Calculated properties

With hybrid DFT (HSE06), we obtain for yttrium scandium aluminum nitride (YSc2AlN4) (space group No. 160) a calculated min. direct gap of 2.456 eV.
With DFT (r2SCAN), we obtain for Sn2SiC (space group P3m1) an electronic density of states near the Fermi level (within about 0.4 eV) of 0.153 states/eV per atom and a highest Γ-point phonon frequency of the simulation cell of 543.1 cm⁻¹.